Calculated properties

Mo1 Ni5 (Cmmm), at 8 GPa; r²SCAN; average volume per atom 11 Å3/atom